Calculated properties

Compound  Symmetry  Method  Result
ordered Co2Hf0.5Zr0.5SiGe  Amm2, orthorhombic  MACE-MPA-0 (machine-learned potential)  energy of formation -0.62 eV per atom
In2AlAs2Sb  P3m1, trigonal  PBE+D3(BJ)  shear modulus (Hill average) 24.05 GPa; Young's modulus (Hill average) 62.64 GPa; elastic constant C11 87.77 GPa; elastic constant C12 37.47 GPa; elastic constant C13 30.44 GPa